At the r2SCAN+rVV10 level, anti-Th3P4-type Y4Sb3 (remark: metallic, and in good metals electrons carry most of the heat) shows a Pugh's ratio B/G of 1.91, a longitudinal wave speed c_L of 4.38 km/s, a transverse sound velocity of 2.43 km/s, a mean sound speed of 2.71 km/s, a θ_D of 267 K and a minimum lattice thermal conductivity κ_min of 0.56 W/m-K. At the HSE06 level, Rb2HgAcF8 [P-1] shows a calculated minimum direct energy gap of 2.44 eV and a calculated fundamental gap including spin–orbit effects of 2.12 eV. According to r2SCAN, Na3In3RuO8 [R-3m] has a shortest Ru–O bond length of 2.03 Å, a shortest In–O bond length of 2.18 Å and a shortest Na–O bond length of 2.42 Å. At the r2SCAN level, orthorhombic Au5Zn3 [Cmmm, no. 65] shows a modulus of rigidity of 25.8 GPa, a Young modulus of 72.9 GPa, a Poisson's ratio σ of 0.41, a crystallographic density D_x of 15.1 g/cm3, a bulk modulus B of 137 GPa and a universal anisotropic index of 1.5. According to r2SCAN, tetragonal ordered CaRh2In0.5Ga1.5 [P-4m2, no. 115] has an absorptive part of the interband relative permittivity at 0.5 eV of 105, an absorptive part of the interband relative permittivity at 0.75 eV of 57, an absorptive part of the interband relative permittivity at 1 eV of 40, an absorptive part of the interband relative permittivity at 1.25 eV of 28, an absorptive part of the interband relative permittivity at 1.5 eV of 24 and an absorptive part of the interband relative permittivity at 2 eV of 16. At the r2SCAN level, Sc3HfNi8 [R3m] shows an occupation n_3d per Sc atom of 2.0, a centroid of the occupied Sc 3d PDOS (E_F = 0) of -2.40 eV, an occupation n_5d per Hf atom of 3.2, a centroid of the occupied Hf 5d PDOS (E_F = 0) of -2.75 eV, an occupation n_3d per Ni atom of 8.8 and a centroid of the occupied Ni 3d PDOS (E_F = 0) of -2.18 eV. At the r2SCAN+rVV10 level, Ni2MnTe6 [C2/m] shows a DOS at E_F of 0.51 per eV per atom. At the r2SCAN level, tetragonal Co2NiCu [P4mm, no. 99] shows a ħω_p of 6.71 eV, an rms band velocity at the Fermi level of 5.93 ×10⁵ m/s, a resistivity–mean free path product (ρλ) of 7.87 ×10⁻¹⁶ Ω m², a lowest free-carrier plasma energy of 6.57 eV, a largest principal plasma frequency of 6.78 eV and a product of bulk resistivity and mean free path (ρ_0λ) along the optimal axis of 7.22 ×10⁻¹⁶ Ω m².